1. Mn5Si2 [P4_12_12, No. 92]: r2SCAN log moment slope with log volume 1.55, hydrostatic bulk modulus 91.6 GPa
2. BaMg2IrGa [P4/mmm]: r2SCAN log moment slope with log volume 1.53, hydrostatic bulk modulus 60.6 GPa
3. NiRhPd4 [C2/m, No. 12]: r2SCAN log moment slope with log volume 1.42, hydrostatic bulk modulus 187 GPa
4. YCo2Zn3 [Imma]: r2SCAN log moment slope with log volume 1.21, hydrostatic bulk modulus 108 GPa